bare TiN(100), one impact of a neutral 35 eV Ar atom, incident along the normal, aimed at a point 0.1 Å from the highest Ti atom, on a line that passes 0.10 Å from Ti 0.2 Å below the top and 0.10 Å from N 2.2 Å below the top, slab at 0 K, at the moment of the greatest force on the projectile by r2SCAN+rVV10 on r2SCAN geometries (remark: not checked against measurements; one trajectory, not a mean) -> potential energy change ΔE_pot from the resting slab and far-off projectile 21.29 eV